Simulation summary

Within HSE, Ge₂P₂S₆ (Pc) is found to have an electronic permittivity of 6.03, a refractive index of 2.46, a birefringence of 0.257, a reflectance below the gap of 0.177 and an electronic polarisability of 34.1 Å³ per formula unit.